Calculated properties

monoclinic GaAl<sub>2</sub>Sc<sub>2</sub>YN<sub>6</sub> [C2, No. 5] | MACE-MPA-0 (machine-learned potential) | formation enthalpy: -1.2 eV atom⁻¹